Simulation summary

Q: What does r²SCAN with semicore states give for an O atom (bonded to 2 In and 1 Ga at 1.86 to 2.31 Å) in amorphous InGaZnO4 (defect-free, quenched sample 3) (remark: such values missed their lab check; a learned potential made the glass)?
A: The C_Q(¹⁷O) is 3.69 MHz.